{"formula": "Rh", "sg": "Fm-3m, no. 225", "case": "brittle cleavage along a (111) sheet of Pt solutes occupying Rh lattice sites, platinum sheet concentration 4.0/nm², equivalent to 1 in every 4 primitive planar cells, neutral supercell, split at an interlayer distance of 2.19 Å", "xc": "r2SCAN", "remark": "not checked against measurements; r2SCAN probably overstates the clean faces' magnetism", "change in unrelaxed cleavage energy per Pt atom with respect to the pristine crystal [eV]": -0.38, "critical cleavage stress σ_c for rigid separation [GPa]": 33.2, "relative shift of the maximum traction from the pure-crystal value [%]": -3.8}